First-principles data

1. La6 Rh1 Te2 [P31m]: BEEF-vdW density of states within about 0.4 eV of the Fermi level 1.182 states/eV per atom
2. Ag1 Au6 Mg1 [P-6m2], Cd(Au) (site 2 of 2), 1 in 18: GGA-PBEsol (remark: doubtful) density of states within about 0.4 eV of the Fermi level 0.323 states/eV per atom
3. Ag6 La7 Nd1 Rh2 [Fmm2]: HISS density of states within about 0.4 eV of the Fermi level 0.675 states/eV per atom, spin polarisation near the Fermi level 1.45 %, largest spin moment on one atom 1.015 μB
4. Ni1 Pd3 [P4/mmm], neutral Vac(Ni), 32-atom cell: GGA-PBEsol density of states within about 0.4 eV of the Fermi level 1.475 states/eV per atom, spin polarisation near the Fermi level -32.93 %, net spin moment of the cell 12.88 μB, largest spin moment on one atom 0.940 μB